At the r²SCAN level, Pd2CuAl (I4/mmm) shows a formation energy of -0.64 eV per atom. According to r²SCAN, ZrMo2O6 (P21/c, #14) has a shear modulus of 117 GPa and a Young's modulus of 305 GPa. At the r²SCAN level, HfPt2 (I4/mmm, #139) shows a bulk modulus of 209 GPa. According to r2SCAN+U, Mg4V2O9 (Ibam) has a bulk modulus of 38 GPa.